amorphous In-Ga oxide (In:Ga = 3:1), In atom (bonded to 6 O; 3.72 Å from the defect) at an O vacancy holding two H (charge +2; as one H on metal and a hydroxyl; the missing O was bonded to 3 In and 1 Ga; nearest metals In at 2.1 Å, Ga at 2.2 Å, In at 2.2 Å, In at 2.5 Å and In at 3.4 Å) by HSE06 on r²SCAN geometries (remark: such values missed their lab check, which had only other elements; a learned potential made the glass) → quadrupole coupling C_Q of ¹¹⁵In 175 MHz